When Ge$_\text{i}^{×}$ in trigonal Al$_{3}$AgLa$_{3}$Ge$_{2}$ (P31m) (27-atom supercell) is calculated with DFT (r2SCAN), the largest atomic shift in the host crystal is 1.588 Å. We ran SCAN+rVV10 on Ag$_\text{Mg}$ in hexagonal Au$_{2}$YMg (P6$_{3}$/mmc) (1/8 substitution) (remark: doubtful: it includes the strain energy of another functional's geometry) and found that its substitutional energy is 1.0 eV. When Cr substituting for Si in A15 Mo3Si (Pm-3n) (1 in 8) is calculated with rMS-RPBEl, the DOS within ~0.4 eV of E$_{F}$ is 0.531 states/eV per atom, the spin polarization P close to the Fermi level is 6.13 %, the net spin magnetic moment per cell is 3.006 Bohr magnetons and the largest atomic spin magnetic moment is 2.481 Bohr magnetons. When the (110) surface of MgIrZn (I4mm) (4.4 Å film) is calculated with DFT-PBEsol, the work function φ is 4.1 eV. We ran HISS on a (11$\bar{2}$0)-oriented hexagonal Sn$_{3}$CuAu$_{2}$ surface (P6$_{3}$22) (3.7 Å thick film) and found that its calculated bandgap is 0.0 eV. We ran HSEsol on monoclinic CdCaC$_{4}$N$_{4}$S$_{4}$ (C2) (remark: doubtful) and found that its CBM effective mass is 1.64 m0. When monoclinic Al$_{3}$V$_{2}$ (C2/m) is calculated with hybrid DFT (HSE06), the E$_{form}$ is -0.3 eV/atom. We ran DFT-PBEsol on a (100) film of ordered Hf$_{0.5}$Zr$_{0.5}$Zn$_{2}$ (~8 Å slab cut parallel to the {11-20} planes of the hexagonal parent structure) and found that its work function φ is 4.5 eV. When tetragonal Al$_{2}$Ag$_{2}$Y (P4/nmm) is calculated with DFT (r2SCAN), the DOS within ~0.2 eV of E$_{F}$ is 0.465 states/eV per atom. When orthorhombic BiLaMgBaO$_{5}$ (Imm2) is calculated with MACE-MPA-0 (machine-learned potential) (remark: doubtful: the cell and its end members may not have kept one structure), the enthalpy of mixing ΔH$_{mix}$ from the Immm end members BaMgLa$_{2}$O$_{5}$ and BaMgBi$_{2}$O$_{5}$ is 5.992 meV/atom. We ran DFT (r2SCAN) on Fe$_\text{Ta}^{×}$ (8-fold site) in tetragonal FeW$_{2}$Ta$_{3}$ (P4/mmm) (24-site supercell, all Δμ = 0 relative to the elemental phases) and found that its E$_{form}$ is 1.5 eV. We ran GFN1-xTB (tight binding) on As$_\text{Si}$ (site 2 of 3) in tetragonal GeSi$_{6}$ (I4$_{1}$/amd) (1.67% As doping) and found that its calculated largest eigenvalue gap in the neighborhood of the Fermi level is 0.231 eV and its calculated energy of the lowest unoccupied state relative to the highest occupied state is 0.000 eV.